Computed values

Formula, Space group, Method, Shear modulus [GPa], Young's modulus [GPa], experiment
TbMoO4Cl, C2/m, r²SCAN+rVV10, 21, 58, -
LiAlS2, I-42d, DFT (r2SCAN), 25, 63, -
NiTi2O5, Cmcm, r²SCAN+U, 75, 197, -
Tl4SnSe4, P21/c, r²SCAN+rVV10, 10, 27, -
BaIn3Sn2, P-3m1, r²SCAN+rVV10, 18, 46, -
Pr2TiO5, Pnma, r²SCAN+rVV10, 57, 150, -
Fe11Co5, P4/mmm, DFT (r2SCAN), 110, 278, -
Y3Sb2Te, I4/mmm, DFT (r2SCAN), 40, 99, -
La3GaSe6, Cmc21, DFT (r2SCAN), 21, 55, -
SrSi2O5, Cmce, DFT (r2SCAN), 83, 207, -
Nb3Te4Se2, C2/m, r²SCAN+rVV10, 26, 65, -
α-BaZn2As2, -, DFT (r2SCAN), 35, 87, -
GeSi3O8, P3221, DFT (r2SCAN), 39, 89.9, -
FeCoSn2, P2/m, DFT (PBEsol), 61, 159, -
SrHg2Sn2, C2/m, r²SCAN+rVV10, 23, 59, -
AgCd2InSe4, I-42m, DFT (r2SCAN), 14, 39, -
wolframite-type MnMoO4, -, r²SCAN+U+rVV10, 47, 126, -
CaCuO2, P4/mmm, r²SCAN+U, 74, 189, -
Ag2HgGeS4, Pc, r²SCAN+rVV10, 14, 38, -
NaO3, Imm2, DFT (r2SCAN), 12, 32, -
Ba(BF4)2, C2/m, r²SCAN+rVV10, 18, 49, -
Pb9TiO11, P4, r²SCAN+rVV10, 20, 49, -
ZnCoSi2O6, C2/c, r²SCAN+U, 58, 147, -
Sr3SiO5, P63mc, DFT (r2SCAN), 44, 113, -
CuIn3Se5, P1, r²SCAN+rVV10, 19, 48, -
MgAl2O4, Imma, DFT (r2SCAN), 131, 325, "MgAl2O4 (Fd-3m): Young's modulus 280 GPa (ceramic, 298 K, extrapolated to zero porosity); MgAl2O4 (spinel, Fd-3m): shear modulus 109 GPa"
Nb3Mo2Ru, P-3m1, DFT (r2SCAN), 102, 268, -
Y3Co3Ga8, Immm, DFT (r2SCAN), 65, 161, -
MgO, F-43m, r²SCAN+rVV10, 50, 133, "MgO (Fm-3m): Young's modulus 332 GPa (polycrystal); MgO (cubic, Fm-3m): shear modulus 128 GPa (polycrystal, 293 K)"
Hf2VFeAl2, Amm2, DFT (r2SCAN), 79, 196, -
La2SnO, P4/nmm, r²SCAN+rVV10, 32, 85, -
Ba2Ti2O5, P4/mmm, DFT (r2SCAN), 84, 208, -